Calculated properties

When CH2OH adsorbed on Ir(100) is calculated with rev-vdW-DF2 (remark: some starts fell apart, so it may be short-lived), the shortest C-Ir distance (adsorbate C, surface Ir) is 2.09 Å, the shortest O-Ir distance (adsorbate O, surface Ir) is 2.25 Å, the internal C-H bond length of the adsorbate is 1.10 Å, the internal C-O bond length of the adsorbate is 1.47 Å and the internal O-H bond length of the adsorbate is 0.98 Å.